Computed values

r2SCAN predicts that hexagonal Pb2Rh3Ba (P6/mmm) has a ΔH_f of -0.31 eV atom⁻¹.
r2SCAN predicts that hexagonal Mn3B (P6322) has a magnetic moment per atom of 0.00 μB per atom.
r2SCAN gives CuNi2O3 (I4/mmm) a density ρ of 6.98 g/cm^3, an energy above the convex hull of competing phases of 80 meV/atom, an energy of cohesion of 4.57 eV atom⁻¹ and a DOS(E_F) of 0.44 per eV per atom.
DD-r2SCANH with spin-orbit coupling gives orthorhombic Rb2O2 (Immm) a computed bandgap energy of 5.58 eV.
PBE gives orthorhombic Ga5Ce3 (Cmcm) a ΔH_f of -0.57 eV atom⁻¹.
PBE gives monoclinic Cr2ScCsS5 (C2/m) a magnetic moment per atom of 0.33 μB per atom.
r2SCAN gives tetragonal VTi2As2 (I4/mmm) a magnetic moment per atom of 0.00 μB per atom.
r2SCAN+rVV10 gives hexagonal MnTe a density ρ of 6.30 g/cm^3 and an energy of cohesion of 3.54 eV atom⁻¹. Experimentally, MnTe (P63/mmc) has a density of 6.08 g/cm³ (α, NiAs type, 293 K, X-ray unit cell volume) and a cohesive energy of 585 kJ/mol (heats of formation).
HSE06 predicts that orthorhombic ZnAg2Ba2O2Se2 (Cmce) has a computed bandgap energy of 2.06 eV.
r2SCAN gives orthorhombic Ni3Hf2Si8 (Amm2) a density ρ of 6.78 g/cm^3, an energy above the convex hull of competing phases of 72 meV/atom, an energy of cohesion of 5.38 eV atom⁻¹ and a DOS(E_F) of 0.18 per eV per atom.
PBE predicts that rhombohedral BeSc2B5 (R-3m) has a bulk elastic modulus of 189 GPa.
PBE gives Li2ZnAl (F-43m) a ΔH_f of -0.23 eV atom⁻¹.